Simulation summary

orthorhombic RhMoTi₃ (#63) by r2SCAN meta-GGA => mean Bader charge (Ti) 1.04 e, mean Bader charge (Mo) -1.16 e, mean Bader charge (Rh) -1.96 e
tetragonal FeTl₄F₆ (#128) by r2SCAN+U => mean Bader charge (Tl) 0.84 e, mean Bader charge (Fe) 1.55 e, mean Bader charge (F) -0.82 e
tetragonal AgSr₃O₄ (#123) by r2SCAN meta-GGA => mean Bader charge (Ag) 0.75 e, mean Bader charge (Sr) 1.54 e, mean Bader charge (O) -1.34 e
CaAuZn3 (Cmcm) by r2SCAN meta-GGA => mean Bader charge (Ca) 1.44 e, mean Bader charge (Au) -1.25 e, mean Bader charge (Zn) -0.06 e
tetragonal AlZn₃Ag₄ (#123) by r2SCAN meta-GGA => mean Bader charge (Ag) -0.50 e, mean Bader charge (Zn) 0.30 e, mean Bader charge (Al) 1.11 e
Br (Cmce) by r2SCAN+rVV10 => mean Bader charge (Br) 0.00 e
triclinic C₁₈H₁₃F₃INO₂ (#2) by r2SCAN+rVV10 => mean Bader charge (C) 0.26 e, mean Bader charge (H) 0.06 e, mean Bader charge (O) -1.16 e, mean Bader charge (N) -1.27 e, mean Bader charge (I) 0.17 e, mean Bader charge (F) -0.69 e
tetragonal Al₉Cu₂Sr (#141) by r2SCAN meta-GGA => mean Bader charge (Sr) 1.30 e, mean Bader charge (Cu) -1.68 e, mean Bader charge (Al) 0.23 e
monoclinic C₁₄H₁₂MnN₂O₆ (#14) by r2SCAN+rVV10 => mean Bader charge (N) -0.51 e, mean Bader charge (H) 0.27 e, mean Bader charge (Mn) 1.62 e, mean Bader charge (C) 0.28 e, mean Bader charge (O) -1.28 e
monoclinic Ir₂RuSc₈ (#12) by r2SCAN meta-GGA => mean Bader charge (Sc) 1.34 e, mean Bader charge (Ru) -3.69 e, mean Bader charge (Ir) -3.51 e
hexagonal PtZn₃Sm₄Ba₄O₁₅ (#186) by r2SCAN meta-GGA => mean Bader charge (Ba) 1.55 e, mean Bader charge (Sm) 2.17 e, mean Bader charge (Zn) 1.23 e, mean Bader charge (Pt) 1.50 e, mean Bader charge (O) -1.34 e
rhombohedral TaZr₃Sc₄N₈ (#166) by r2SCAN meta-GGA => mean Bader charge (Sc) 1.79 e, mean Bader charge (Zr) 2.06 e, mean Bader charge (Ta) 2.11 e, mean Bader charge (N) -1.93 e
rhombohedral V₂Ca₂BaO₈ (#148) by r2SCAN meta-GGA => mean Bader charge (Ba) 1.63 e, mean Bader charge (Ca) 1.64 e, mean Bader charge (V) 2.23 e, mean Bader charge (O) -1.17 e
triclinic C₂₀H₂₂N₈Pd (#2) by r2SCAN+rVV10 => mean Bader charge (Pd) 0.87 e, mean Bader charge (C) 0.31 e, mean Bader charge (N) -1.00 e, mean Bader charge (H) 0.04 e
hexagonal Ta₂YbB₆ (#191) by r2SCAN meta-GGA => mean Bader charge (Yb) 1.27 e, mean Bader charge (Ta) 1.59 e, mean Bader charge (B) -0.74 e
orthorhombic Ga₃ZnTi₄ (#69) by r2SCAN meta-GGA => mean Bader charge (Ti) 0.96 e, mean Bader charge (Zn) -0.83 e, mean Bader charge (Ga) -1.01 e
orthorhombic PtPr₂O₄ (#64) by r2SCAN meta-GGA => mean Bader charge (Pr) 2.18 e, mean Bader charge (Pt) 0.72 e, mean Bader charge (O) -1.27 e
PbFeO4 (P2/c) by r2SCAN+U => mean Bader charge (Pb) 2.19 e, mean Bader charge (Fe) 1.99 e, mean Bader charge (O) -1.05 e
BaMg3In2 (P63/mmc) by r2SCAN meta-GGA => mean Bader charge (Ba) 1.19 e, mean Bader charge (Mg) 1.22 e, mean Bader charge (In) -2.42 e
tetragonal SnPdRhLaSb (#129) by r2SCAN meta-GGA => mean Bader charge (La) 1.60 e, mean Bader charge (Rh) -1.12 e, mean Bader charge (Pd) -0.59 e, mean Bader charge (Sn) 0.25 e, mean Bader charge (Sb) -0.15 e
monoclinic ZnMgSi₂O₆ (#15) by r2SCAN meta-GGA => mean Bader charge (Mg) 1.77 e, mean Bader charge (Zn) 1.36 e, mean Bader charge (Si) 3.33 e, mean Bader charge (O) -1.63 e
LuRuH4 (Ama2) by r2SCAN meta-GGA => mean Bader charge (Lu) 1.92 e, mean Bader charge (Ru) -0.18 e, mean Bader charge (H) -0.43 e
rhombohedral Zr₃Mn₃S₈ (#166) by r2SCAN meta-GGA => mean Bader charge (Mn) 1.25 e, mean Bader charge (Zr) 2.07 e, mean Bader charge (S) -1.24 e
monoclinic Ga₃Mn₂V₄C₃ (#15) by r2SCAN meta-GGA => mean Bader charge (V) 1.25 e, mean Bader charge (Mn) 0.76 e, mean Bader charge (Ga) -0.51 e, mean Bader charge (C) -1.67 e